{"formula": "a-SiO2 surface, F surface density 4.1 nm⁻²", "case": "etch step (*O)SiF3 + Cl2(g) → *OCl + SiClF3(g) (Cl2 breaking the last Si-O back bond; once the site has reacted with 1 HF), initial bond lengths at one Si site: Si–F 1.56, 1.56, 1.57 Å, Si–O 1.60 Å, cell area 1.45 nm²", "xc": "transition-state theory on r2SCAN+rVV10", "remark": "this method missed its lab check on barriers; a lower path may exist; one patch of a glass that a learned potential made; one site of one small amorphous model; the surface is metastable, as it has a lower form", "log10 of the rate of passing over the activation barrier in s⁻¹ per available site, gas reactant at 1 Torr, 25 °C": -46.3, "log10 of the rate of passing over the activation barrier in s⁻¹ per available site, gas reactant at 1 Torr, 250 °C": -25.5, "log10 of the rate of passing over the activation barrier in s⁻¹ per available site, gas reactant at 1 Torr, 600 °C": -14.3, "log10 of the kinetic constant in s⁻¹ for the adsorbed molecule passing over the barrier at 25 °C": -40.1, "log10 of the kinetic constant in s⁻¹ for the adsorbed molecule passing over the barrier at 250 °C": -18.0}
{"formula": "mono-H-terminated Ge(111), one H per top-layer Ge", "case": "etch step I2(g) → I (on its neighbour I) + I (on the site's own Ge), with the surface's Ge-I parted (the first reaction of I2 near the Ge-Ge back bond of (*Ge)GeI3; once the site has reacted with 2 HI), 1.25 nm² supercell", "xc": "transition-state theory on HSE06-D3(BJ)//r2SCAN+rVV10", "remark": "r2SCAN+rVV10 missed its lab check on barriers; another bond may react more easily", "log10 of the rate of passing over the activation barrier in s⁻¹ per available site, gas reactant at 1 Torr, 250 °C": 0.2, "log10 of the rate of passing over the activation barrier in s⁻¹ per available site, gas reactant at 1 Torr, 600 °C": 1.3, "log10 of the kinetic constant in s⁻¹ for the adsorbed molecule passing over the barrier at 25 °C": -4.4, "log10 of the kinetic constant in s⁻¹ for the adsorbed molecule passing over the barrier at 250 °C": 3.0, "log10 of the kinetic constant in s⁻¹ for the adsorbed molecule passing over the barrier at 600 °C": 7.0}
{"formula": "clean adatom-covered Si(111)-(2×2) surface", "case": "reaction GeH3CH3(g) → GeH2CH3* + H* (dissociative adsorption; GeH2CH3 goes to the Si rest atom and H to the Si adatom) at an adatom and the nearest rest atom (bare Si and bare Si), 1.54 nm² supercell", "xc": "transition-state theory on HSE06-D3(BJ)//r2SCAN+rVV10", "remark": "r2SCAN+rVV10 missed its lab check on barriers", "log10 of the gas-surface reaction rate in s⁻¹ per free site at a reactant gas pressure of 1 Torr and 400 °C": -0.4, "log10 of the gas-surface reaction rate in s⁻¹ per free site at a reactant gas pressure of 1 Torr and 600 °C": 0.3, "log10 of the gas-surface reaction rate in s⁻¹ per free site at a reactant gas pressure of 1 Torr and 800 °C": 0.7, "log10 of the gas-surface reaction rate in s⁻¹ per free site at a reactant gas pressure of 1 Torr and 1000 °C": 1.0, "log10[k(400 °C)/s⁻¹], starting from the adsorbed state": 6.4, "log10[k(600 °C)/s⁻¹], starting from the adsorbed state": 7.6}